monoclinic HfSn2S5Se (Cm) by B1WC (remark: doubtful: it includes the strain energy of another functional's geometry) => energy of mixing ΔE_mix (reference states: Hf3S5Se and Sn3S5Se, both in space group Cm) 33.32 meV atom⁻¹